Simulation summary

According to DD-r2SCAN, Al_Si–Fᵢ in 4H-SiC (ground-state configuration in each charge state) (remark: not checked against measurements) has a lowest principal value of the force dipole tensor at defect charge q = 0 (positive when it dilates the crystal) of 11.9 eV, a second-largest principal component of the elastic dipole tensor for charge state 0 (positive if the defect expands the lattice) of 12.5 eV and an elastic dipole tensor, max. principal value (q = 0, > 0 for expansion) of 30.7 eV. According to r2SCAN, Y_Hf–Fᵢ in monoclinic HfO₂ (space group P2₁/c) (ground-state configuration in each charge state) (remark: not checked against measurements) has a min eig(Pij), elastic dipole tensor, q = -2, EF − E_VBM = 0 (positive for expansion) of 10.0 eV, a second-largest principal value of the elastic dipole tensor Pij at q = -2 with the Fermi level at the valence band edge (positive sign for expansion) of 13.4 eV and a largest principal value of the elastic dipole tensor in charge state -2 with the Fermi level at the VBM (positive for lattice expansion) of 18.8 eV. According to DD-r2SCAN, Sn_Si–Fᵢ in α-quartz SiO₂ (ground-state configuration in each charge state) (remark: not checked against measurements) has a min eig(Pij), elastic dipole tensor, q = -1, EF − E_VBM = 0 (positive for expansion) of 3.0 eV, a second-largest principal value of the elastic dipole tensor Pij at q = -1 with the Fermi level at the valence band edge (positive sign for expansion) of 7.2 eV and a largest principal value of the elastic dipole tensor in charge state -1 with the Fermi level at the VBM (positive for lattice expansion) of 14.4 eV. At the DD-r2SCAN level, F_O–Zn_Al in alpha-Al₂O₃ (ground-state configuration in each charge state) (remark: not checked against measurements) shows a lowest principal value of the force dipole tensor at defect charge q = 0 (positive when it dilates the crystal) of 7.3 eV, a second-largest principal component of the elastic dipole tensor for charge state 0 (positive if the defect expands the lattice) of 10.3 eV and an elastic dipole tensor, max. principal value (q = 0, > 0 for expansion) of 12.0 eV. At the HSE06 level, W_Hf–Y_Zr in ordered Hf₀.₅Zr₀.₅O₂ (space group Pc) (chemically ordered alloy, most stable configuration at every charge state) (remark: not checked against measurements) shows a min eig(Pij), elastic dipole tensor, q = +1, EF − E_VBM = 0 (positive for expansion) of -0.9 eV, a second-largest principal value of the elastic dipole tensor Pij at q = +1 with the Fermi level at the valence band edge (positive sign for expansion) of 3.1 eV and a largest principal value of the elastic dipole tensor in charge state +1 with the Fermi level at the VBM (positive for lattice expansion) of 8.5 eV.